DFT results

InGaAl4As6 (space group P3m1)
functional: GGA-PBEsol
polycrystalline transverse sound velocity: 2.879 km/s
Debye temperature from elastic wave velocities: 332.6 K

Sr4NiPtCu2P4 (space group Imm2)
functional: GGA-PBEsol
polycrystalline transverse sound velocity: 2.837 km/s
Debye temperature from elastic wave velocities: 344.7 K

ZnCdHgAsI3 (space group Pm)
functional: PET-OMAD-S (machine-learned potential)
polycrystalline transverse sound velocity: 1.120 km/s
Debye temperature from elastic wave velocities: 114.1 K

NiPt5Rh2 (space group I4/mmm)
functional: MACE-MPA-0 (machine-learned potential)
polycrystalline transverse sound velocity: 2.242 km/s
Debye temperature from elastic wave velocities: 305.2 K

Y2PtAg (space group Amm2)
functional: HSEsol
polycrystalline transverse sound velocity: 1.807 km/s
Debye temperature from elastic wave velocities: 213.9 K

HfTi2Ru3Fe3Ge3 (space group Imm2)
functional: GGA-PBEsol
polycrystalline transverse sound velocity: 3.341 km/s
Debye temperature from elastic wave velocities: 470.5 K

K3Sc3Se2STe3 (space group Cm)
functional: PET-MAD-S 1.6 (machine-learned potential)
polycrystalline transverse sound velocity: 2.615 km/s
Debye temperature from elastic wave velocities: 281.6 K

CdHg3SeS2Te (space group Cm)
functional: Stillinger-Weber (force field)
polycrystalline transverse sound velocity: 1.738 km/s
Debye temperature from elastic wave velocities: 191.4 K